PET-OMat-S+D3(BJ) (machine-learned potential) run on In4Ga2Te3Se3 (Cm) (remark: without LO-TO splitting) finished: ω_max(Γ) = 244 cm⁻¹
PBEsol run on ordered Hf0.5Zr0.5As0.5P0.5 (P-6m2) (remark: without LO-TO splitting) finished: ω_max(Γ) = 390 cm⁻¹
PBEsol run on SrZn3 (Pmmn) (remark: without LO-TO splitting) finished: ω_max(Γ) = 215 cm⁻¹
PBEsol run on InAl2P2Sb (Imm2) (remark: without LO-TO splitting) finished: ω_max(Γ) = 400 cm⁻¹
PBEsol run on Rb3LuF6 (C2/m) (remark: without LO-TO splitting) finished: ω_max(Γ) = 470 cm⁻¹
rVV10 run on SnBiSe (P3m1) (remark: without LO-TO splitting) finished: ω_max(Γ) = 150 cm⁻¹
PBEsol run on ScRhCoIn (F-43m) (remark: without LO-TO splitting) finished: ω_max(Γ) = 245 cm⁻¹
PET-OMat-S (machine-learned potential) run on Nb3V5 (Cmmm) (remark: without LO-TO splitting) finished: ω_max(Γ) = 247 cm⁻¹
PBEsol run on Sc3GaO (P63/mmc) (remark: without LO-TO splitting) finished: ω_max(Γ) = 609 cm⁻¹
PBEsol run on Y2PbTe4 (C2/m) (remark: without LO-TO splitting) finished: ω_max(Γ) = 179 cm⁻¹
PET-OMat-S (machine-learned potential) run on K2CdGeSe4 (I-4) (remark: without LO-TO splitting) finished: ω_max(Γ) = 257 cm⁻¹
PET-OMAD-S+D3(BJ) (machine-learned potential) run on HfZr2S3Se3 (R3) (remark: without LO-TO splitting) finished: ω_max(Γ) = 317 cm⁻¹
PBEsol run on InTeS2 (R-3m) (remark: without LO-TO splitting) finished: ω_max(Γ) = 323 cm⁻¹
PBEsol run on Cu8GaAl2 (P-1) (remark: doubtful: it relaxed to a cell whose proportions differ from the given one's by over 8%; without LO-TO splitting) finished: ω_max(Γ) = 326 cm⁻¹
PBEsol run on AgGeSiP3 (Cm) (remark: without LO-TO splitting) finished: ω_max(Γ) = 489 cm⁻¹
PBEsol run on Y2NiAs2 (P63/mmc) (remark: without LO-TO splitting) finished: ω_max(Γ) = 262 cm⁻¹
PBEsol run on BaAgBiTe3 (P21/m) (remark: without LO-TO splitting) finished: ω_max(Γ) = 127 cm⁻¹
rev-vdW-DF2 run on ordered WS1.5Te0.5 (P2/m) (remark: without LO-TO splitting) finished: ω_max(Γ) = 414 cm⁻¹
SevenNet-l3i5+D3(BJ) (machine-learned potential) run on SrSiAs2O8 (C2/m) (remark: without LO-TO splitting) finished: ω_max(Γ) = 914 cm⁻¹
PBEsol run on Sc4NS (C2/m) (remark: without LO-TO splitting) finished: ω_max(Γ) = 458 cm⁻¹
MACE-MPA-0 (machine-learned potential) run on Pt2Au3Ag2 (C2/m) (remark: without LO-TO splitting) finished: ω_max(Γ) = 148 cm⁻¹
PBEsol run on BaScCuTe3 (P21/m) (remark: without LO-TO splitting) finished: ω_max(Γ) = 232 cm⁻¹
PBEsol run on TiIr2In (P4/mmm) (remark: without LO-TO splitting) finished: ω_max(Γ) = 298 cm⁻¹
PET-MAD-S 1.6 (machine-learned potential) run on Ca3PtGa3Sn2 (P-62m) (remark: without LO-TO splitting) finished: ω_max(Γ) = 215 cm⁻¹
PET-OMat-S (machine-learned potential) run on Hf6CuAs2 (P-62m) (remark: without LO-TO splitting) finished: ω_max(Γ) = 236 cm⁻¹
PBEsol run on W4B3 (C2/m) (remark: without LO-TO splitting) finished: ω_max(Γ) = 773 cm⁻¹